{"formula": "molybdenum", "sg": "Im3̄m, cubic", "case": "randomly distributed Ar_Mo substitutional defects, 6.0 defects per 100 lattice sites, static lattice, directionally averaged", "xc": "LDA + Kubo-Greenwood on PBEsol geometries", "residual resistivity [μΩ cm]": 47.6, "residual resistivity per defect concentration [μΩ cm per % of sites]": 7.9}
{"formula": "Al", "sg": "Fm-3m", "case": "randomly placed Sb atoms on Al sites, 12.0 per 100 lattice sites, atoms at rest, averaged over directions", "xc": "PBEsol + Kubo-Greenwood", "remark": "a cell changed shape, which a film might not allow", "residual resistivity [μΩ cm]": 10.2, "residual resistivity per defect concentration [μΩ cm per % of sites]": 0.85}
{"formula": "copper", "sg": "Fm3̄m, cubic", "case": "randomly distributed I_Cu substitutional defects, 2.9 defects per 100 lattice sites, static lattice, directionally averaged", "xc": "LDA + Kubo-Greenwood on PBEsol geometries", "residual resistivity [μΩ cm]": 21.5, "residual resistivity per defect concentration [μΩ cm per % of sites]": 7.5}
{"formula": "nickel monoaluminide", "sg": "Pm3̄m, cubic", "case": "randomly distributed Sb_Al substitutional defects, 2.8 defects per 100 lattice sites, i.e. 6% of the Al sublattice, static lattice, directionally averaged", "xc": "LDA + Kubo-Greenwood on PBEsol geometries", "residual resistivity [μΩ cm]": 5.3, "residual resistivity per defect concentration [μΩ cm per % of sites]": 1.9}